First-principles data

| crystal | space group | theory | result |
|---|---|---|---|
| Co₄Pt₅ | I4/mmm, no. 139 | r²SCAN + SOC | Co orbital magnetic moment (spin quantization axis along c) 0.062 Bohr magnetons; orbital moment per Co atom (M ∥ a) 0.067 Bohr magnetons |
| Mn₂PdCuN | P4/mmm, no. 123 | r²SCAN + SOC | Mn orbital magnetic moment (spin quantization axis along c) 0.004 Bohr magnetons; N orbital magnetic moment (spin quantization axis along c) -0.002 Bohr magnetons; orbital moment per Mn atom (M ∥ a) 0.009 Bohr magnetons; orbital moment per N atom (M ∥ a) -0.002 Bohr magnetons |
| Zn₃MnS₄ | P4̄3m, no. 215 | r²SCAN + SOC | orbital moment per Mn atom (M ∥ a) 0.005 Bohr magnetons; m_orb(Mn) for M ∥ b 0.005 Bohr magnetons |
| CaCrFeP₂ | I4̄m2, no. 119 | r²SCAN + SOC | Cr orbital magnetic moment (spin quantization axis along c) -0.004 Bohr magnetons; Fe orbital magnetic moment (spin quantization axis along c) 0.037 Bohr magnetons; orbital moment per Cr atom (M ∥ a) -0.014 Bohr magnetons; orbital moment per Fe atom (M ∥ a) 0.063 Bohr magnetons |